DFT results

At the r2SCAN+rVV10 level, a surface O atom (bonded to Mo of the adsorbate; 3.5 Å above the adsorbate-free surface's top heavy atom) beside reacted MoF6 (split into F5MoO (with O from the slab, on In) and F (on In)) on hydroxyl-terminated bixbyite In2O3(111) with 3.4 bridging OH groups per square nanometer (adsorbed at a surface density of 0.56 × 10¹⁴ per cm²) (remark: other products may be lower) shows a surface–adsorbate O–Mo bond length of 1.66 angstrom.